[BEEF-vdW on rescaled rev-vdW-DF2 geometries] Si-terminated C49-TiSi2(021) surface with one Si atom 5.1 Å below it replaced by Nb, axes a < c < b (remark: the same calculation in rev-vdW-DF2 missed its lab check on pure metals; the real surface would probably be partly covered by its own adatoms): substitution energy (Nb taken from solid Nb, Si returned to solid Si) = 2.11 eV